Calculated properties

Within GGA-PBEsol, BeTe [P42/mnm] is found to have a calculated VBM–CBM gap of 1.85 eV. As measured, BeTe (F-43m) has a band gap of 2.8 eV.
Within GGA-PBEsol, CsGeO$_{6}$I [#149] (on the lattice of RbGeO6I) (remark: without LO-TO splitting) is found to have a maximum zone-center phonon frequency (no LO-TO splitting) of 699 cm^-1.
LiCuAl2Se4 [I-42m] was studied in GGA-PBEsol, where its min. optical phonon freq. at Γ (imag. as negative) equals 73.24 cm^-1, its mean electronic dielectric constant ε$_{∞}$ equals 6.510 and its direction-averaged n(0) equals 2.551.
intermetallic Ta$_{3}$Mn [#123] was studied in PET-OMat-S (machine-learned potential) (remark: without LO-TO splitting), where its maximum zone-center phonon frequency (no LO-TO splitting) equals 252 cm^-1.
Within HSE06, PbCu$_{2}$SiSe$_{2}$Te$_{2}$ [#5] is found to have an enthalpy of formation of -0.30 eV/atom.
Within HSE06, Rb$_{2}$TeO$_{3}$ [#150] is found to have a calculated VBM–CBM gap of 4.73 eV.
Within HSE06, zirconium titanium niobium nitride (ZrTiNbN$_{3}$) [#107] is found to have a calculated VBM–CBM gap of 0.00 eV.
cubic BaOsO$_{3}$ was studied in r²SCAN, where its min. optical phonon freq. at Γ (imag. as negative) equals 128.5 cm^-1.
Al5P3As2 [Imm2] was studied in GFN1-xTB (tight binding), where its cell volume per atom equals 21.4 A^3/atom.
barium strontium tantalum sulfide (Ba$_{3}$SrTa$_{2}$S$_{9}$) [#164] was studied in r2SCAN+D3(BJ)-ATM, where its electron effective mass equals 0.36 m₀.
Within r2SCAN+D3(BJ), Mg3AlGaSe6 [R3m] (+1.5% uniaxial strain along [1-100]) is found to have a min. optical phonon freq. at Γ (imag. as negative) of 23.04 cm^-1.
Ba$_{2}$Ag$_{2}$SeTeH$_{2}$ [#99] (on the lattice of Ba2Ag2SeTeF2) was studied in SCAN, where its calculated E$_{g}$^dir equals 1.739 eV.
Within HSE12, Cd5SSe2Te2 [I4mm] is found to have a calculated VBM–CBM gap of 0.00 eV.
Within GGA-PBEsol, ordered Cs$_{1.5}$K$_{0.5}$AuP [#6] is found to have a direction-averaged hole mass m$_{h}$ (harmonic mean) of 1.378 m₀, a VRH shear modulus G of 7.03 GPa, a Young's modulus (Voigt–Reuss–Hill average) of 18.88 GPa, a Poisson's ratio ν$_{H}$ in the Hill approximation of 0.343, a polycrystalline P-wave velocity of 2.255 km/s and an aggregate shear-wave velocity V$_{S}$ of 1.102 km/s.
Sc$_{2}$S$_{2}$Se [#71] was studied in mTASK, where its direction-averaged hole mass m$_{h}$ (harmonic mean) equals 0.391 m₀.
In6GaP3As4 [R3m] was studied in HSE06, where its calculated VBM–CBM gap equals 0.67 eV.